Calculated properties

[DFT-r2SCAN] Ca4Ir6O19 in I23, cubic, wavelength: 633, thickness: 10: reflectance at 633 nm = 15 %, plasmonic quality −ε1/ε2 at 633 nm = 0.00, lightness L* = 39, redness a* = 21, yellowness b* = -20, chroma C* = 28
[DD-RSH-CAM with spin-orbit coupling] BiAsO3 in P21/c, monoclinic: calculated excess of the least direct gap over the band gap by DD-RSH-CAM = 0.35 eV
[DFT-r2SCAN] Li2Cu4AlSi in P4/mmm, tetragonal: formation energy = -0.21 eV per atom
[DFT-r2SCAN] Hf3Ni3Sb4 in I-43d, cubic: formation energy = -0.60 eV per atom
[DFT-r2SCAN] Hf2ZrO6 in Imma: magnetic moment = 0.00 μB per atom
[DFT-r2SCAN] Ga3BN4 in Cm, monoclinic, (010)-oriented surface: surface energy = 1.38 J/m²
[DFT-r2SCAN] Ta9MnFe10Sb10 in Pmm2, orthorhombic (remark: the magnetic order is undecided): magnetic moment = 0.07 μB per atom
[r2SCAN+rVV10] Tl2Zn3Te4 in Ibam, orthorhombic: formation energy = -0.41 eV per atom
[GLLB-SC] tetragonal As2O5: calculated excess of the least direct gap over the band gap in GLLB-SC = 0.00 eV
[DFT-r2SCAN] Ir2Te3 in Pbcn, orthorhombic: shear modulus = 72 GPa, Young's modulus = 184 GPa
[DFT-r2SCAN] Li2Cd3SiTe6 in P1: shear modulus = 15 GPa, Young's modulus = 38 GPa
[r2SCAN+U with independent particles and r2SCAN+U's gap, at long wavelengths] FeMoO3 in C2/m, monoclinic: long-wave birefringence by independent particles = 0.180, long-wave refractive index by independent particles = 2.50
[r2SCAN+rVV10] In2Te3 in Cm, monoclinic: formation energy = -0.38 eV per atom; vs experiment: In2Te3 (F-43m): formation enthalpy -47 kcal/mol (298 K)
[DFT-HSE06] ZnNi2SeO6 in R-3, rhombohedral, temperature: 300 (remark: without scattering by spins): lattice thermal conductivity in its best direction at 300 K by the Boltzmann equation in HSE06 = 6.75 W/(m K), mean lattice thermal conductivity with one isotope of each element at 300 K by the Boltzmann equation in HSE06 = 5.22 W/(m K), lattice thermal conductivity along a at 300 K by the Boltzmann equation in HSE06 = 6.75 W/(m K), lattice thermal conductivity along b at 300 K by the Boltzmann equation in HSE06 = 6.75 W/(m K), lattice thermal conductivity along c at 300 K by the Boltzmann equation in HSE06 = 1.92 W/(m K)
[DFT-r2SCAN] Rb3Ca2VMo2O12 in C2: volume = 17.2 Å³ per atom
[phonons at Γ and the response to a field (r2SCAN+rVV10)] CaPbSe2 in P4/mmm, tetragonal: static permittivity, as AMSET was given it = 41.6, polar phonon's effective energy = 20 meV
[r2SCAN+U] BiMnAuO5 in Pbam, orthorhombic: formation energy = -1.22 eV per atom
[linear response in r2SCAN] ScHfC2 in R-3m: electron-phonon coupling λ = 0.40
[DD-RSH-CAM with spin-orbit coupling] PbHfO3 in R3c, rhombohedral: calculated excess of the least direct gap over the band gap by DD-RSH-CAM = 0.00 eV
[DFT-r2SCAN] HfTa2Nb4 in I4/mmm, tetragonal: density = 11.61 g/cm³, energy above competing phases = 47 meV/atom, cohesive energy = 6.81 eV/atom, states at Fermi level = 1.45 per eV per atom
[r2SCAN+U] CsCr3O8 in Pnma: largest atomic moment = 2.31 μB, magnetisation = 0.00 T, lead of parallel spins over the best other order = -7 meV per magnetic atom
[DFT-r2SCAN] Ti5Ge2N8 in Cmmm, orthorhombic, (100)-oriented surface: work function = 4.56 eV
[DFT-HSE06] MgZnCl4 in P2/m, monoclinic: calculated band gap = 5.94 eV
[r2SCAN+rVV10] ZrNb5In2 in P-4m2, tetragonal: magnetic moment = 0.00 μB per atom